Simulation summary

| formula | space group | theory | p-type doping limit above the VBM [eV] | E$_{CBM}$ − E$_{pin}$ for n-type doping [eV] |
|---|---|---|---|---|
| Ba$_2$HfSe$_4$ | Cmce | the study of doping limits (r2SCAN+rVV10, against HSE06's band edges) | 0.14 | -0.67 |
| ordered CdTe$_{0.5}$S$_{0.5}$ | R3m | the study of doping limits (r2SCAN+rVV10, against HSE06's band edges) | -0.46 | -0.74 |